First-principles data

With HSE06, we obtain for the Cr_Sn defect in cassiterite (SnO₂) (charge +1, spin 1/2, about D2h symmetry, nucleus: Sn with 6 O at 2.05 to 2.15 Å, 3.69 Å from the atom with the most spin, mean of 4 alike) (remark: the ground state is unsure; the isotropic part lacks core polarization) a Fermi contact term of the ¹¹⁹Sn hyperfine interaction of -53.9 MHz and an A_dip(¹¹⁹Sn) (A∥ = A_iso + 2A_dip) of -1.75 MHz.